Computed values

Formula & Functional & Work of separation [J/m²] & Shortest distance across [Å] & Interface dipole [eV] \\
\hline
orthorhombic perovskite BaTiO₃ (010)/tetragonal Cu₂WS₄ (001) junction & r2SCAN+rVV10 & 0.34 & 3.05 & 0.16 \\